Computed values

formula & case & method & nearest-neighbour Ir_ads–Al_surf distance [Å] & d_min(Ir_ads-Ir_surf) [Å] & nearest-neighbour C_ads–Ir_surf distance [Å] & nearest-neighbour O_ads–Al_surf distance [Å] & nearest-neighbour O_ads–Ir_surf distance [Å] & longest C–C bond in the adsorbed species [Å] \\
\hline
Ir(acac)(CO) adsorbed on Al/Ir-terminated IrAl(110) & acac: acetylacetonate & rev-vdW-DF2 & 2.36 & 2.79 & 2.00 & 1.89 & 2.23 & 1.53 \\